First-principles data

matlockite-type SrFBr, (100)-oriented surface, 10.4 Å thick | PBE0@PBE | IP: 7.1 eV
TaNbO5 (P21/m), (010) surface, 7.7 Å film | PBE | CBM depth below vacuum: 4.0 eV
platinum, (111)-oriented surface, 4.6 Å thick | PW91 | average DOS within approximately ±0.2 eV of the Fermi level: 2.277 states/eV per atom
WGeSi (I4mm, tetragonal) | SCAN | average DOS within approximately ±0.2 eV of the Fermi level: 0.098 states/eV per atom
LaYCl6 (P-6) | vdW-DF-cx (remark: doubtful) | direction-averaged hole mass m_h (harmonic mean): 1.957 m0
Ir2PtNiSi4 (Pm), Zn substituting for Ir (next to 2 Ir, 2 Ni and 6 Si), 1 in 8 | PBEsol | a-axis lattice constant: 5.383 angstrom | lattice parameter b: 3.451 angstrom | lattice constant c: 5.962 angstrom | average distance from the dopant site to its 10 nearest neighbors: 2.583 angstrom | ΔV/V (per-atom volumes): -0.350 %
InGa2AlP4 (Cm), (010) surface, 7.8 Å film | PBEsol | average nearest-neighbor distance: 2.349 angstrom | vertical distance between the film's topmost and bottommost nuclei: 6.541 angstrom | min. internuclear distance: 2.294 angstrom
CdHgTe₂ (cadmium mercury telluride) (R3m, rhombohedral) | PBE | a-axis lattice constant: 4.704 angstrom | lattice constant c: 23.00 angstrom